Computed values

SevenNet-0 (machine-learned potential) predicts that a F_B center in Ba2Pd6BAs (R-3m) (1 of 4 replaced) has a substitutional energy of -0.60 eV.

PBEsol gives Zn2SnSe4 (P-42m) a CBM effective mass of 0.09 mₑ.

AM05 gives Au substituting for Ag (site 4 of 5) in Ag5Al7 (Pm) (1 in 10) (remark: doubtful: it includes the strain energy of another functional's geometry) a substitutional energy of -0.61 eV.

HISS predicts that a (0001)-oriented film of Ru2Co5 (~14 Å thick ({111} of the parent cubic lattice), outermost Ru replaced by Cu) has a net magnetic moment μ of 1.40 μB/atom.

r2SCAN gives the (110) surface of V8Ir (I4/mmm) (6.3 Å film) an average DOS within approximately ±0.2 eV of the Fermi level of 1.175 states/eV per atom.

In the lab, bulk TaN (ε, hexagonal B35) shows a band gap of 0 eV (a metal, no gap). PBEsol gives a (110) slab of tantalum nitride (TaN) (I4_1md) (t_film = 5.1 Å) a calculated E_gap of 0.29 eV.

r2SCAN+SOC predicts that a (10-10) slab of Sc2AuAl3 (P6_3/mmc) (t_film = 9.3 Å) has an average DOS within approximately ±0.2 eV of the Fermi level of 0.817 states/eV per atom.

r2SCAN+SOC predicts that a (110) slab of Mg2Au3Bi (P4/mmm) (t_film = 9.4 Å) (remark: doubtful) has an average DOS within approximately ±0.2 eV of the Fermi level of 0.280 states/eV per atom.

PBEsol gives a Lu_Sc center in LaScTiIr2 (I-4m2) (1 of 5 replaced) a substitutional energy of 0.42 eV.

LDA predicts that Nb4BC7 (P-6m2) (remark: doubtful: it includes the strain energy of another functional's geometry) has an E_f of 0.46 eV per atom.

Experiment gives Ni3Al (Pm-3m) a formation enthalpy of -153 kJ/mol (298 K, Knudsen effusion mass spectrometry). SCAN+rVV10 predicts that trinickel aluminide (Ni3Al) (Pmmn) (remark: doubtful: it includes the strain energy of another functional's geometry) has an E_f of -0.43 eV per atom.

r2SCAN predicts that an I_Cl center (2-fold site) in cesium strontium chloride (CsSrCl3) (P4/mbm) (1 of 18 replaced) has a substitutional energy of 1.09 eV.